Simulation summary

| Crystal | Space group | Method | Result | measured |
|---|---|---|---|---|
| NaBaH3 | Imma | DFT (r2SCAN) | density 3.41 g/cm³; formation energy with respect to competing phases 24 meV/atom; cohesive energy E_c 2.50 eV per atom | - |
| monoclinic TaCa2TlO6 | P21/c, no. 14 | r2SCAN+rVV10 | density 7.26 g/cm³; formation energy with respect to competing phases 14 meV/atom; cohesive energy E_c 5.97 eV per atom | - |
| hexagonal SnPt2La | P63/mmc, no. 194 | DFT (PBE) | density 11.99 g/cm³; formation energy with respect to competing phases 40 meV/atom; cohesive energy E_c 5.55 eV per atom; electronic density of states at the Fermi level N(E_F) 0.54 per eV per atom | - |
| AgBrCl8 | Pccm | DFT (PBE) | density 1.83 g/cm³; formation energy with respect to competing phases 2 meV/atom; cohesive energy E_c 1.66 eV per atom | - |
| LiMnNbTe4 | I-4 | DFT (r2SCAN) | density 4.51 g/cm³; cohesive energy E_c 3.39 eV per atom | - |
| Lu3FeOs5 | R-3m | DFT (LDA) | density 17.44 g/cm³; electronic density of states at the Fermi level N(E_F) 0.86 per eV per atom | - |
| La2CuO3F2 | Cccm | DFT (r2SCAN) | density 6.72 g/cm³; cohesive energy E_c 5.97 eV per atom | - |
| rhombohedral Li3CoO6 | R-3m, no. 166 | r2SCAN+U | density 3.49 g/cm³; formation energy with respect to competing phases 18 meV/atom; electronic density of states at the Fermi level N(E_F) 0.14 per eV per atom | - |
| CsSr2GdTe4 | I4/mmm | r2SCAN+rVV10 | density 5.26 g/cm³; cohesive energy E_c 4.05 eV per atom | - |
| monoclinic LaCBr | C2/m, no. 12 | r2SCAN+rVV10 | density 5.08 g/cm³; formation energy with respect to competing phases 25 meV/atom; cohesive energy E_c 5.79 eV per atom; electronic density of states at the Fermi level N(E_F) 0.37 per eV per atom | - |
| trigonal SnNi2Hf2 | P3m1, no. 156 | DFT (r2SCAN) | density 11.12 g/cm³; formation energy with respect to competing phases 143 meV/atom; cohesive energy E_c 5.52 eV per atom; electronic density of states at the Fermi level N(E_F) 0.26 per eV per atom | - |
| tetragonal Ti2CsF7 | P4/mmm, no. 123 | DFT (r2SCAN) | density 3.55 g/cm³; formation energy with respect to competing phases 71 meV/atom; cohesive energy E_c 5.13 eV per atom | - |
| cubic beryllium tungstate | F-43m, no. 216 | DFT (r2SCAN) | density 3.58 g/cm³; formation energy with respect to competing phases 45 meV/atom; cohesive energy E_c 6.34 eV per atom | - |
| γ-MoBi2O6 | - | r2SCAN+U | density 8.07 g/cm³; formation energy with respect to competing phases -20 meV/atom | density = 8.26 g/cm³ (γ, observed density) |
| orthorhombic Fe2Na2O5 | Pbam, no. 55 | r2SCAN+U | density 3.91 g/cm³; formation energy with respect to competing phases 134 meV/atom; electronic density of states at the Fermi level N(E_F) 0.17 per eV per atom | - |
| triclinic MoHgPbO5 | P-1, no. 2 | DFT (r2SCAN) | density 7.84 g/cm³; cohesive energy E_c 4.41 eV per atom | - |